Calculated properties

Task: estimate the rMS-RPBEl result for HfSnPt<sub>2</sub>Se<sub>8</sub> (P2/m).
Answer: calculated minimum direct band gap 0.947 eV

Q: What does HSE12s give for Pb<sub>2</sub>SnS<sub>3</sub> (Immm) (+1.5% biaxial strain in the (010) plane, other dimensions held)?
A: The calculated minimum direct band gap is 0.394 eV, the E(ε) − E(0) is 5.413 meV/atom and the half-trace of the in-plane stress tensor (compression negative) is 2.142 GPa.

Q: What does RS-DDH give for ordered In<sub>0.5</sub>Al<sub>0.5</sub>Sb (R3m)?
A: The calculated minimum direct band gap is 0.862 eV.

Q: What does HSEsol give for TiRuCoGa (F-43m) (remark: doubtful)?
A: The calculated minimum direct band gap is 0.406 eV.